DFT results

1. TaNbO5 (space group Pmc21, #26), Hf on the Ta site (Hf_{Ta}), substituted fraction x = 1/4: BLYP (remark: doubtful: it includes the strain energy of another functional's geometry) substitution energy 0.64 eV
2. zinc-blende CdS, neutral Cd-site vacancy (V_{Cd}), supercell of 32 atoms: AM05 (remark: doubtful: the moment doesn't fit the electron count, so bands are partly filled on this k-mesh) net spin moment of the cell 0.797 μB, largest spin moment on one atom 0.125 μB
3. ordered Sn0.75Ge0.25O (space group I4mm, #107): rev-vdW-DF2 lattice constant a 5.350 Å, lattice constant c 9.531 Å, density 5.999 g/cm³, mean distance to the nearest neighbour 2.150 Å, mean spacing of the layers 4.766 Å
4. Re3S4Cl (space group P-1), sheet, 2 layers: PBE+D3(BJ) ionization energy 6.68 eV
5. Cd5ZnSe6 (space group R3, #146), neutral Cd-site vacancy (V_{Cd}) (site 3 of 3), supercell size: 24 atoms, reference: pure elements: PBE formation energy 3.38 eV
6. NbWS3Te (space group P3m1, #156), Sb on the Nb site (Sb_{Nb}), substituted fraction x = 1/4: rev-vdW-DF2 (remark: doubtful: it includes the strain energy of another functional's geometry) substitution energy 3.45 eV
7. PtNi3Si4 (space group Pm, #6): PET-OMat-S (machine-learned potential) volume 13.0 Å³ per atom
8. LaPd2Sb2 (1 0 0) surface (space group P4/nmm, #129), 9.3 Å thick: PBEsol surface energy 0.88 J/m²
9. ordered Hf0.8Zr0.2S2 (space group C2/m, #12), 2D sheet, thickness 1 layer: PBE+D3(BJ) electron affinity 5.20 eV
10. Cu3Al (space group Pmmn): r2SCAN density of states within about 0.4 eV of the Fermi level 0.297 states/eV per atom
11. HfVO4 (0 1 0) surface (space group Cmmm, #65), 9.9 Å thick: PBEsol mean distance to the nearest neighbour 1.933 Å, distance between the film's outermost nuclei 8.920 Å, shortest distance between two atoms 1.816 Å
12. LaCoSi (space group P4/nmm, #129): PBEsol density of states within about 0.2 eV of the Fermi level 0.508 states/eV per atom, spin polarisation near the Fermi level 36.65 %, largest spin moment on one atom 0.360 μB
13. ordered TiGe0.5Si1.5 (space group C2221, #20), Al on the Ge site (Al_{Ge}), substituted fraction x = 1/4: RPBE (remark: doubtful: it includes the strain energy of another functional's geometry) substitution energy -0.11 eV
14. TaNbCo6 (space group P-6m2), neutral Co vacancy (site 2 of 2), 24-atom cell: PBEsol density of states within about 0.4 eV of the Fermi level 1.173 states/eV per atom
15. ordered Sn0.25Ge0.125Si0.625 (space group R3m, #160), neutral Sn-site vacancy (V_{Sn}) (site 1 of 2), supercell of 32 atoms: r2SCAN density of states within about 0.4 eV of the Fermi level 0.112 states/eV per atom
16. Ti2CrN3 (space group Immm, #71): PBEsol density of states within about 0.2 eV of the Fermi level 0.375 states/eV per atom, spin polarisation near the Fermi level -17.91 %, largest spin moment on one atom 2.142 μB
17. GaHg (space group P213), (001) surface, 11.4 Å film: PBE density of states within about 0.2 eV of the Fermi level 0.312 states/eV per atom
18. PbSbS2Br (space group C2/m, #12): MACE-MPA-0+D3(BJ) (machine-learned potential) formation energy -0.66 eV per atom
19. Mg2MnB6 (space group C2/m): PBE magnetic moment 0.30 μB per atom
20. ordered W0.5Mo0.5Se2 (space group P-3m1, #164), neutral Se antisite on the Mo site (Se_{Mo}), supercell size: 36 atoms, reference: pure elements: PBE+D3(BJ) formation energy 4.89 eV
21. NiB (0 0 1) surface (space group Cmcm, #63), 5.9 Å thick: PBEsol density of states within about 0.2 eV of the Fermi level 0.330 states/eV per atom
22. dhcp Pd (10-10) surface, 9.5 Å thick: RPBE work function 4.99 eV; vs measured: Pd (Fm-3m): work function 5.12 eV (given as minus the chemical potential of the bulk metal)
23. KRb3Ni2O4 (space group Amm2, #38): HSE06 largest spin moment on one atom 1.414 μB
24. Ta2PdS6 (space group C2/m), neutral Pd-on-Ta antisite, 27-atom cell: PBE+D3(BJ) mean outward shift of the defect site's first shell of neighbours 0.040 Å, largest shift of a host atom 0.326 Å
25. In2GaP3 (space group I-4m2, #119), Ge on the Ga site (Ge_{Ga}), biaxially strained by -1% in the ordered crystal's own (001) plane, 1 out of 5: PET-OMat-S (machine-learned potential) substitution energy 1.05 eV
26. ScHf2Zr2AlN2 (space group P3m1, #156): PBE density of states within about 0.4 eV of the Fermi level 0.645 states/eV per atom
27. SrPbNb2O6 (space group Fm-3m, #225): MACE-MPA-0 (machine-learned potential) volume 13.8 Å³ per atom
28. hcp Y (10-10) surface, 12.5 Å thick: PBE (remark: doubtful: it includes the strain energy of another functional's geometry) surface energy 0.99 J/m²
29. CsI (space group Fm-3m), Br substituting for I, 1 in 16: HSE06@PBE theoretical widest gap near the Fermi level 4.929 eV, theoretical gap between filled and empty levels 4.929 eV; vs measured: undoped CsI (phase not stated): band gap 6.2 eV (Tl-activated, approximate)
30. ordered Cd0.5Hg0.5Te, thin (11-20)-oriented layer, t_film ≈ 7 Å, surface ∥ parent {110}_cubic, outermost Te → S: PBE electron affinity 4.99 eV
31. Ta4Co2N (space group Fd-3m, #227), neutral Co-site vacancy (V_{Co}), supercell of 28 atoms: PBE density of states within about 0.4 eV of the Fermi level 0.925 states/eV per atom, spin polarisation near the Fermi level -1.04 %, net spin moment of the cell 1.007 μB, largest spin moment on one atom 0.422 μB
32. W2MoS6, neutral Mo antisite on the W site (Mo_{W}) (site 1 of 2) in a sheet, supercell of 27 atoms: GFN1-xTB (tight binding) theoretical widest gap near the Fermi level 1.732 eV, theoretical gap between filled and empty levels 1.732 eV